Simulation summary

Q: What does rev-vdW-DF2 give for a freestanding sheet of WTeSe in C2/m (N = 2 layers) (remark: doubtful)?
A: The mean electron mass is 0.56 electron masses.

Q: What does DFT (PBEsol) give for ordered In0.5Ga1.5BP3 in C2?
A: The mean electron mass is 0.48 electron masses.